{"formula": "SnGeTe2", "sg": "R3m", "xc": "r2SCAN+rVV10", "V/N [Å³/atom]": 31}
{"formula": "CsCd2Br5", "sg": "Cmmm", "xc": "HSE06+D3", "V/N [Å³/atom]": 31}